Computed values

r²SCAN with HSE06 band edges predicts that Al6C3N2 (space group R-3m, rhombohedral) (remark: With the donors and the acceptors in one growth, its two limits cross, so at every Fermi level some native defect's formation energy is below zero, and by these energies the crystal would disorder or decompose in that growth) has a p-type limit of E_F − E_V of 0.95 eV and an n-type doping limit below the CBM of 0.01 eV.

r²SCAN predicts that barium iridium silicide (Ba2IrSi) (space group P-3m1, trigonal) has an EFG tensor eigenvalue V_zz for Ir of -28.0 ×10²¹ V/m² and an asymmetry parameter of the electric field gradient at Ir of 0.00.

r²SCAN predicts that RbLu(SO4)2 (space group P2/c, monoclinic) (T = 600 K) has a frequency ω at which the normalized cumulative κ_L reaches 50% of 52 cm⁻¹ and a frequency ω at which the normalized cumulative κ_L reaches 90% of 1145 cm⁻¹.

r²SCAN + spin-orbit coupling gives orthorhombic ruthenium sesquisilicide (remark: The undoped crystal's own electrons and holes change the coefficient by 10 μV/K or more up to 10¹⁸ per cm³ at 900 K, and the second set's often at heavier doping and lower temperature too. Those values hang on the gap, and on giving electrons and holes the same relaxation time. HSE06 gives these bands a gap of 1.08 eV) an undoped electrical conductivity over relaxation time along the a axis at 300 K of 3.4e-06 ×10¹⁸ per Ω m s, a σ_b/τ (undoped, 300 K) of 9.6e-06 ×10¹⁸ per Ω m s and an undoped electrical conductivity over relaxation time along the c axis at 300 K of 5.9e-06 ×10¹⁸ per Ω m s.

r²SCAN gives intermetallic CaIrZn (space group Imma, orthorhombic) an EFG tensor eigenvalue V_zz for Ir of -31.8 ×10²¹ V/m² and an asymmetry parameter of the electric field gradient at Ir of 0.03.

r²SCAN predicts that a CuS contact on InAs(001) has an interfacial energy of -0.08 J/m².

r²SCAN predicts that intermetallic Y3AuSn3 (space group C2/m, monoclinic) has an EFG tensor eigenvalue V_zz for Au of 7.34 ×10²¹ V/m², an asymmetry parameter of the electric field gradient at Au of 0.41, an Au NQCC (absolute value) of 97.1 MHz and a position of the highest-frequency peak in the gold NQR spectrum of 49.9 MHz.

r²SCAN + spin-orbit coupling gives Bi2FeO(SeO3)2Cl3 (space group P21/m, monoclinic) a magnetocrystalline anisotropy K of 0.039 MJ/m³ and a magnetic anisotropy energy (MAE) of 0.060 meV per magnetic atom.

r²SCAN + spin-orbit coupling predicts that intermetallic Ti3WCo2 (space group P4/mmm, tetragonal) has a magnetocrystalline anisotropy K of -0.38 MJ/m³ and a magnetic anisotropy energy (MAE) of -0.10 meV per magnetic atom.

HSE06 + spin-orbit coupling gives holes in the valence band of SrAs2O6 (space group P-31m, trigonal) (remark: The holes are so heavy that they may hop rather than move in bands, which the calculation assumes) a (PF/τ)_max (300 K) of 26 ×10¹⁰ W/(m K² s), a (PF/τ)_max (600 K) of 29 ×10¹⁰ W/(m K² s) and a (PF/τ)_max (900 K) of 28 ×10¹⁰ W/(m K² s).

HSE06 + spin-orbit coupling predicts that CuAs3O8 (space group C2/m) has a relaxation-time-normalized electrical conductivity of the undoped crystal at 600 K of 0.0015 ×10¹⁸ per Ω m s and a relaxation-time-normalized electrical conductivity of the undoped crystal at 900 K of 0.052 ×10¹⁸ per Ω m s.

r²SCAN + spin-orbit coupling predicts that Ni5Zn2 (space group Cccm) has a magnetocrystalline anisotropy K of 0.099 MJ/m³, a magnetic anisotropy energy (MAE) of 0.010 meV per magnetic atom, a magnetocrystalline anisotropy field μ₀H_A of 0.94 T, a magnetic hardness parameter κ of 1.33 and a theoretical (BH)_max of 14 kJ/m³.

HSE06 + spin-orbit coupling gives Al0.75Ga0.25P0.4375Sb0.5625/AlSb0.6875As0.3125 on a (001) InP substrate (remark: the electron barrier from the first layer into the second and hole barrier from the first layer into the second missed their lab checks) a conduction-band edge of AlSb0.6875As0.3125 above that of Al0.75Ga0.25P0.4375Sb0.5625 of 0.052 eV.

r²SCAN with HSE06 band edges gives a zirconium atom occupying a lanthanum lattice site in ZrCuSiAs-type LaZnAsO (growth conditions giving the lowest defect formation energy) (remark: further charges may be stable) a defect formation enthalpy with the Fermi energy at midgap of 0.46 eV.

r²SCAN gives an oxygen divacancy (Va(O)–Va(O)) in rhombohedral lanthanum aluminate a (2+/4+) charge transition level above the VBM of 2.61 eV, a (1+/2+) charge transition level above the VBM of 2.83 eV and a (0/1+) charge transition level above the VBM of 3.19 eV.

r²SCAN + spin-orbit coupling predicts that VF3·3H2O (space group R3m) has a magnetocrystalline anisotropy K of -0.15 MJ/m³ and a magnetic anisotropy energy (MAE) of -0.11 meV per magnetic atom.